- melt-quenched amorphous InGaZnO4 (quench rate 270 K/ps), O atom (bonded to 1 In and 2 Ga at 1.84 to 2.14 Å), defect-free, melt-quenched sample 7: HSE06 on r2SCAN geometries (remark: such values missed their lab check; a learned potential made the glass) C_Q(¹⁷O) 5.91 MHz